Simulation summary

r2SCAN+rVV10 predicts that Bi4Sr12PN3 in Im-3m, #229 has a mean Bader atomic volume of strontium of 21.2 Å³, a mean Bader atomic volume of bismuth of 62.7 Å³, a mean Bader atomic volume of phosphorus of 35.0 Å³ and a mean Bader atomic volume of nitrogen of 21.8 Å³.
r2SCAN+rVV10 predicts that Cs2TlAsCl6 in P21/c has a mean Bader atomic volume of cesium of 40.7 Å³, a mean Bader atomic volume of thallium of 27.8 Å³, a mean Bader atomic volume of arsenic of 13.8 Å³ and a mean Bader atomic volume of chlorine of 33.0 Å³.
r2SCAN meta-GGA gives Al2GaCu2Sr in Cmcm, #63 a mean Bader atomic volume of strontium of 19.8 Å³, a mean Bader atomic volume of copper of 19.7 Å³, a mean Bader atomic volume of gallium of 21.2 Å³ and a mean Bader atomic volume of aluminum of 14.3 Å³.
r2SCAN meta-GGA predicts that Mn3Nd2Sb4S12 in P-1, #2 has a mean Bader atomic volume of neodymium of 18.6 Å³, a mean Bader atomic volume of manganese of 11.9 Å³, a mean Bader atomic volume of antimony of 22.0 Å³ and a mean Bader atomic volume of sulfur of 25.8 Å³.
r2SCAN meta-GGA predicts that gugiaite (BeCa2Si2O7) has a mean Bader atomic volume of calcium of 11.9 Å³, a mean Bader atomic volume of beryllium of 1.4 Å³, a mean Bader atomic volume of silicon of 2.8 Å³ and a mean Bader atomic volume of oxygen of 15.2 Å³.
r2SCAN meta-GGA gives In3Cu2Ba in P6/mmm, #191 a mean Bader atomic volume of barium of 27.5 Å³, a mean Bader atomic volume of copper of 18.0 Å³ and a mean Bader atomic volume of indium of 25.1 Å³.
r2SCAN meta-GGA gives Cd2Au4La in I4/mmm, #139 a mean Bader atomic volume of lanthanum of 21.1 Å³, a mean Bader atomic volume of gold of 22.7 Å³ and a mean Bader atomic volume of cadmium of 16.8 Å³.
r2SCAN meta-GGA predicts that Mo3Hf2B4 in Pnma, #62 has a mean Bader atomic volume of hafnium of 12.3 Å³, a mean Bader atomic volume of molybdenum of 13.7 Å³ and a mean Bader atomic volume of boron of 10.6 Å³.
r2SCAN meta-GGA predicts that Al4CuRh2 in P4/mmm, #123 has a mean Bader atomic volume of rhodium of 29.9 Å³, a mean Bader atomic volume of copper of 14.2 Å³ and a mean Bader atomic volume of aluminum of 7.0 Å³.
r2SCAN meta-GGA predicts that Co7Pt in Fm-3m has a mean Bader atomic volume of cobalt of 10.8 Å³ and a mean Bader atomic volume of platinum of 16.8 Å³.
r2SCAN meta-GGA predicts that Ga3Zn5Mg2 in Ibam, #72 has a mean Bader atomic volume of magnesium of 7.4 Å³, a mean Bader atomic volume of zinc of 18.1 Å³ and a mean Bader atomic volume of gallium of 22.0 Å³.
r2SCAN meta-GGA gives PtLi in P-6m2, #187 a mean Bader atomic volume of lithium of 3.2 Å³ and a mean Bader atomic volume of platinum of 24.0 Å³.